First-principles data

NbVMo2B4 [Amm2, #38] / HISS / calculated bandgap energy: 0.00 eV
YSc2Cu, (110) film, about 8 Å thick (on the ordered crystal's own axes), with Li for the outermost Sc / DFT-HSE06 / calculated bandgap energy: 0.00 eV
HfPd3, (0001)-oriented film, about 12 Å thick, with Ag for the outermost Pd / DFT-PBEsol / calculated bandgap energy: 0.00 eV
Rb2NaMnF6, (100) film, about 12 Å thick, with Br for the outermost F / DFT-HSE06 / calculated bandgap energy: 0.00 eV
MgTiTa(110) surface [P4/nmm, #129], 4.6 Å film / HSEsol / calculated bandgap energy: 0.00 eV
Pt2AuCu2Pd3 [C2/m, #12] / DFT-r2SCAN / calculated bandgap energy: 0.00 eV
LaCuIn3(100) surface [I4mm, #107], 6.8 Å film / DFT-r2SCAN / calculated bandgap energy: 0.00 eV
Mo3CoNi2Si3(100) surface [Imm2, #44], 5.5 Å film / DFT-HSE06 / calculated bandgap energy: 0.00 eV
MgCd3Zn2Se6 [Cm, #8] / DFT-HSE06 / calculated bandgap energy: 1.95 eV
Hf5VRu4 [P4/mmm], (101) surface, 12.6 Å film / DFT-HSE06 (remark: not the ground state; doubtful) / calculated bandgap energy: 0.00 eV
FrCdP(100) surface [P4/nmm, #129], 11.2 Å film / DFT-HSE06 / calculated bandgap energy: 0.70 eV
AgAsO3(110) surface [C2/m, #12], 8.2 Å film / HISS / calculated bandgap energy: 3.80 eV
V5RhPt4 [P4/mmm, #123] / optB88-vdW / calculated bandgap energy: 0.00 eV
MgBeHg6S8 [F-43m, #216] / MVS / calculated bandgap energy: 1.53 eV
CsKCa2Bi2 [P4mm, #99] / DFT-HSE06 / calculated bandgap energy: 1.41 eV
sodium hexachlorozirconate(IV) (Na2ZrCl6) [R-3, #148] / evGW0@r2SCAN / calculated bandgap energy: 6.84 eV